non-crystalline In–Ga–Zn oxide with [In]:[Ga]:[Zn] = 3:1:1, In atom (bonded to 6 O; to 7 O without the defect; 3.85 Å from the defect) at an O vacancy (charge +2; the missing O was bonded to 2 In and 1 Ga; nearest metals Ga at 1.9 Å, In at 2.2 Å, In at 2.2 Å, In at 3.4 Å and In at 3.8 Å) by LAK on r²SCAN geometries (remark: such values missed their lab check, which had only other elements; a learned potential made the glass; includes a lasting rearrangement of the glass) -> C_Q(¹¹⁵In) -354 MHz